| Compound | Space group | System | Functional | Remark | Result |
|---|---|---|---|---|---|
| InGaZnO4 | P2/m | substitutional Mn on the Ga site, cations ordered, energetically most favourable configuration at each charge | DD-r2SCAN | not checked against measurements | relaxation volume ΔV_rel of the +1 charge state, Fermi energy at the valence band edge 0.6 Å³; relaxation volume in charge state +1 with the Fermi level at the conduction band minimum 4.3 Å³ |
| hydroxylated α-cristobalite SiO2(101) with 4.9 single silanols per nm² | - | reaction O-Zr(NMe2)3* + H → O-Zr(NMe2)2* + HNMe2 (ligand's removal by a hydrogen atom; following O-H* + Zr(NMe2)4 → O-Zr(NMe2)3* + HNMe2; the grafted Zr is bonded to one O and one OH of the surface), slab model with a 1.63 nm² lateral cell | ωB97M-V//r2SCAN+rVV10 | not checked against measurements; an electron probably moves on adsorption; the surface has already gained unpaired spins | precursor-state adsorption energy before reaction (negative = bound) -0.28 eV |
| CpH adsorbed on Si-terminated TiSi(210) (axes b < c < a) | - | - | detailed balance with unit sticking on rev-vdW-DF2 | this method missed its lab check on binding energies | log10 k_des (s⁻¹) at 200 °C 7.9; log10 k_des (s⁻¹) at 300 °C 9.6; log10 k_des (s⁻¹) at 400 °C 10.8 |
| diamond cubic Si | - | substitutional Sb adjacent to the vacancy, charge -2, spin 1/2, about D3d symmetry, nucleus: Sb with 6 Si at 2.82 to 2.83 Å, part of the defect, 2.82 Å from the atom with the most spin | PBEsol on HSE06 geometries | probably depends on the cell's size; sensitive to the k-mesh; the isotropic part lacks core polarization; in a test radical the isotropic part was over 25% off the all-electron value | ¹²¹Sb isotropic hyperfine parameter a 3492 MHz; b(¹²¹Sb) (hyperfine convention A∥ = a + 2b) -1.68 MHz |
| amorphous Si3N4 with 4.3×10¹⁴ cm⁻² NH2 and 4.3×10¹⁴ cm⁻² NH | - | dicarbonyl(methylcyclopentadienyl)(nitrosyl)molybdenum adsorbed on a full inhibitor layer of acetic acid (bound by AcOH + NH2* → C2H3O2* + NH3; 4.3 per nm²), less one molecule per cell,, 1.16 nm² of surface per supercell | optB88-vdW//r2SCAN+rVV10 | not checked against measurements; one patch of a glass that a learned potential made; the slab has a lower form | molecular ΔE_ads (negative for binding) -0.99 eV |
| the reaction Ru(dmbd)* → Ru* + dmbd* on Ru(10-15) | - | dmbd: 2,3-dimethylbutadiene | r2SCAN+rVV10//rev-vdW-DF2 | this method puts whole depositions too far uphill | ΔE of reaction with adsorbates at infinite separation -0.15 eV |
| co-substituted B/Sc pair on two Ga sites at the 180° ferroelectric domain wall parallel to (10-10) in wurtzite GaN | - | zigzag 180° wall of IDB* type, supercell charge 0, defect coordinates (0.333, 0.667, 0), (-0.333, 0.333, -0.5) in the cell of the non-polar parent, A = 99 Å² per defect | r2SCAN on r2SCAN+rVV10 geometries | not checked against measurements | binding energy between defect and domain wall, Eb > 0 for attraction 0.202 eV; energy difference between the two domains (absolute value) 0.078 eV |
| clean (110) facet of Mo | - | reaction Mo(NtBu)2(NMe2)2 → Mo(NtBu)2(NMe2)* + NMe2* (Mo(NtBu)2(NMe2)2 = bis(tert-butylimido)bis(dimethylamido)molybdenum) at a full inhibitor layer of ethanol (bound by EtOH → C2H5O* + ½ H2; 5.9 per nm²), less one molecule per cell,, 10 Pa gas pressure, 1.54 nm² cell | transition-state theory on optB88-vdW//r2SCAN+rVV10 | not checked against measurements; a lower path may exist; from a constrained structure, not a true saddle; the inhibitors move aside, over an unknown barrier; the reference layer relaxed to a lower form; with estimated vibrations | Arrhenius Ea of the reaction from the adsorbed state at 250 °C 2.30 eV; log10[k(250 °C)/s⁻¹] for the adsorbed precursor state reacting -13.7; log10 of forward reaction events per site per second at 250 °C, disregarding the reverse reaction -21.0 |
| gas-phase dissociative electron attachment e⁻ + SnCl2(OEt) → SnCl(OEt) + Cl⁻ | - | - | r2SCAN-D4//ωB97X-D3(BJ) | not checked against measurements | 0 K thermochemical limit for the reaction -1.56 eV |
| β-ZrF4(100) surface | - | ligand transfer F* + Si(CH3)3(NMe2) → NMe2* + SiF(CH3)3, which hands NMe2 to a top Zr atom (originally bonded to 6 F), periodic surface cell, 1.54 nm² in area | ωB97M-V//r2SCAN+rVV10 | not checked against measurements | adsorption energy of the unreacted molecule (negative = exothermic) -1.76 eV; energy of reaction between the separated reactants and the separated products -0.31 eV; energy of reaction from the isolated reactants to the adsorbed products, without desorption -1.15 eV; reaction energy of the product desorption step 0.84 eV |
| tetragonal SrTiO3 | I4/mcm | Ti monovacancy, charge -3, spin 1/2, about C1 symmetry, nucleus: Sr with 12 O at 2.44 to 2.97 Å, 2.44 Å from the atom with the most spin, mean of 2 alike | r2SCAN on HSE06 geometries | this charge is never the stable one; some of the distortion may be the host's own; the isotropic part lacks core polarization | a_iso(⁸⁷Sr) 4.44 MHz; ⁸⁷Sr anisotropic hyperfine coupling b (A∥ = a + 2b) -0.24 MHz |
| aminated monoclinic HfO2(001) surface carrying 3.8 μ-NH2 and 3.8 μ-OH groups per nm² | - | etch step *Hf + *OH + HF(g) → *Hf-F + H2O(g) (HF turning OH into H2O), periodic surface cell, 1.06 nm² in area | rev-vdW-DF2//r2SCAN+rVV10 | not checked against measurements; the surface is metastable, as it has a lower form | adsorption energy of the unreacted molecule (negative = exothermic) -0.39 eV |
| ordered Hf0.5Zr0.5O2 | Cmmm | substitutional Sb on the Zr site | r2SCAN with HSE06 band edges | such peaks were too low in GaN; this method missed its lab check on levels | luminescence peak if a centre of charge -1 captures a hole radiatively 1.88 eV |
| dissociation of adsorbed RhH(PF3) into adsorbed Rh(PF3) and H on the Al/Rh-terminated RhAl(110) surface | - | - | harmonic transition-state theory on rev-vdW-DF2 | this method missed its lab check on barriers | log10 of the rate constant of the forward reaction in s⁻¹ at 200 °C 10.6; log10 of the rate constant of the forward reaction in s⁻¹ at 300 °C 11.1; log10 of the rate constant of the forward reaction in s⁻¹ at 400 °C 11.4; log10 of the reverse rate coefficient in s⁻¹ per surface site at 300 °C, for unit coverages of the reacting species 12.9 |
| reaction Ni(Me-amd)* → Ni* + Me-amd* on Ni-terminated δ-Ni2Si(100) (axes b < a < c) | - | Me-amd: N,N'-dimethylacetamidinate | r2SCAN+rVV10//rev-vdW-DF2 | this method puts whole depositions too far uphill | ΔE of reaction with adsorbates at infinite separation 0.20 eV |
| wurtzite Al0.75Sc0.25N with 50% Ga on the cation sublattice | - | fully relaxed, single Ga24Sc12Al12N48 SQS, single domain | r2SCAN+rVV10 | not checked against measurements | elastic stiffness constant C11 311 GPa; elastic stiffness constant C12 144 GPa; elastic stiffness constant C13 123 GPa; elastic stiffness constant C33 269 GPa; elastic stiffness constant C44 88 GPa |
| bare α-Al2O3(0001) | - | surface Al atom (bonded to 5 O; 1.5 Å below the adsorbate-free surface's top heavy atom) beside reacted SiMe3(OH) (split into C2H7OSi (on Al and O) and CH3 (on Al)), coverage 0.73 per nm² | r2SCAN ΔSCF on r2SCAN+rVV10 geometries | its lab check passed, but had no case like this; its calibration, in a metal, may not carry over; other products may be lower | Al 2p3/2 XPS peak position on a binding-energy scale zeroed at the adsorbate-free surface's vacuum level and calibrated with one measured line 78.93 eV |
| the gas-phase abstraction TiI4 + SiCl3 → TiI3 + SiCl3I | - | - | ωB97M-V//ωB97X-D3(BJ) | this method missed its lab check on transition metals' reaction enthalpies | ΔH_rxn at 298 K -112.5 kJ mol⁻¹; ΔG_rxn (100 °C, 1 bar) -118.3 kJ mol⁻¹; ΔG_rxn (200 °C, 1 bar) -120.2 kJ mol⁻¹; ΔG_rxn (300 °C, 1 bar) -122.3 kJ mol⁻¹; ΔG_rxn (400 °C, 1 bar) -124.4 kJ mol⁻¹ |
| HfAl | Cmcm | Al monovacancy | RPBE | the same calculation in r2SCAN missed its lab check on diffusion in compounds; a lower path may exist | migration barrier along b 4.96 eV; activation energy Q for diffusion ∥ b, defect formation energy plus migration barrier, stoichiometric compound at 300 °C 6.97 eV |
| hexagonal GeO2 | - | substitutional Si on the Ge site, charge 0, atom: O with 1 Si at 1.63 Å and 1 Ge at 1.74 Å, 1.6 Å from the defect | PBEsol ΔSCF on r2SCAN geometries | such values missed their lab check | O 1s XPS chemical shift relative to the defect-free host 0.12 eV |
| the aqueous conversion of [Y(HO2)(OH)(H2O)5]⁺ (distorted dodecahedral, singlet, ligand bound by 1 O and 1 OH, protonated at coordinated O) to [Y(HO2)(OH)(H2O)4]⁺ (pentagonal bipyramidal, singlet, ligand bound by 1 O and 1 OH, protonated at coordinated O) | - | balanced by liquid water; ligand, in any protonation state: peroxide | ωB97M-V/SMD//B3LYP-D4 with no outer waters | not checked against measurements | ΔG° at 25 °C -1.9 kJ mol⁻¹ |
| the reaction CH3N(C)CH2CH(CH2)O* → CH3N(C)CH2CHCH2* + O* on Ni(111) | - | - | r2SCAN+rVV10//rev-vdW-DF2 | the same calculation in rev-vdW-DF2 missed its lab check | forward activation barrier from the adsorbed reactant 0.54 eV |
| the reaction SiH3CH3* → CH3* + SiH3* on Co/Si-terminated CoSi(100) | - | - | RPBE//rev-vdW-DF2 | it probably has a faster way to split | forward activation barrier from the adsorbed reactant 1.07 eV; Ea,app (from the gas-phase reactant) 0.55 eV |
| the reaction WCl6(g) → W(s) + 3 Cl2(g) | - | - | rev-vdW-DF2 | this method missed its lab check, putting depositions too far uphill | ΔE_rxn (electronic) 6.43 eV; free energy change of the reaction at 200 °C, 1 bar of each gas 5.00 eV; free energy change of the reaction at 300 °C, 1 bar of each gas 4.72 eV; free energy change of the reaction at 400 °C, 1 bar of each gas 4.45 eV |
| uncovered (111) face of rhodium | - | C atom (in C4H4S; bonded to H and 2 C, and to Rh of the surface; one of 2 alike) of reacted thiophene (rearranged), surface concentration Γ = 1.01 nm⁻² | r2SCAN on r2SCAN+rVV10 geometries | other products may be lower | atoms-in-molecules (AIM) charge on C in the ground state -0.14 e; final-state partial charge on C from Bader analysis, including the charge of the core hole -1.18 e; extra electrons in the adsorbate's Bader volumes with the core hole relative to the ground state (overestimate of charge transfer) 0.90; spread of initial-state C 1s binding-energy shifts over like sites (maximum minus minimum) 0.27 eV |